formula & space group & theory & result \\
\hline
tetragonal CaPbCl4 & P4/mmm, no. 123 & DD-RSH-CAM+SOC & computed smallest direct gap 5.683 eV \\
orthorhombic Mg2NiO3 & Immm, no. 71 & r2SCAN+SOC & largest spin moment on one atom 1.615 μB; largest orbital moment on one atom, in size 0.078 μB \\